Cs5RbCl6 (P-3m1) / r²SCAN / mean electron effective mass 0.41 m_e
CsZnBr₃ (P6₃/mmc, hexagonal) / PET-OMat-S (machine-learned potential) / elastic constant C44 1.22 GPa / Poisson's ratio (Hill average) 0.347 / longitudinal speed of sound in a polycrystal 1.985 km/s / transverse speed of sound in a polycrystal 0.962 km/s / elastic Debye temperature 99.03 K
SnSi3 (P-4m2) / SevenNet-0 (machine-learned potential) / volume 23 Å³/atom
(112̄0) AgCrSeTe surface (R3m, rhombohedral), 3.8 Å film / LDA / computed band gap 0.0 eV
hexagonal NbSi₂ / r2SCAN+rVV10 / density of states within about 0.2 eV of the Fermi level 0.327 states/eV per atom
ordered Ga₀.₆Al₀.₄As (Cm, monoclinic), substitutional Fe impurity at the Ga site (site 1 of 3), 1 in 9 / SCAN (remark: doubtful: it includes the strain energy of another functional's geometry) / substitution energy 1.5 eV
VNiSi (F-43m), (110) surface, 7.7 Å film / PBEsol (remark: doubtful: the gap is so narrow that the bands may be crossed or inverted) / computed smallest direct gap 0.027 eV
ZrWCS (P-6m2), neutral S vacancy (next to 6 W), 32-atom cell, from the pure elements / PBEsol / formation energy 1.3 eV
Ga₃Al₃As₃Sb₂P (P31m, trigonal) / MACE-MPA-0+D3(BJ) (machine-learned potential) / bulk modulus 75 GPa
(001) YNbO₄ surface (P2/c, monoclinic), 7.9 Å film / PBEsol / surface energy 1.0 J/m2
WMo₃Se₃Te₅ (P3m1, trigonal) / rev-vdW-DF2 / computed widest gap near the Fermi level 0.521 eV / computed gap between filled and empty levels 0.521 eV
InGaS₃ (R3c, rhombohedral), neutral Ga vacancy defect, 40-atom cell / r2SCAN+rVV10 / largest spin moment on one atom 0.208 μB
MgMnO2 (C2/m), Cr substituting for Mn, 1 in 8 / r²SCAN / largest spin moment on one atom 4.475 μB
ordered Cs₀.₂₅K₀.₇₅Br (Im3̄m, cubic), substitutional Se impurity at the Br site, 25% Se / PBE / computed widest gap near the Fermi level 2.659 eV / computed gap between filled and empty levels 0.000 eV
(100) HgZn₄Se₄Te surface (Imm2, orthorhombic), 4.2 Å film / AM05 / electron affinity 3.5 eV
cassiterite (SnO₂), neutral Li in an interstitial position, 24-atom cell, Sn-rich / SevenNet-0+D3(BJ) (machine-learned potential) / formation energy -1.1 eV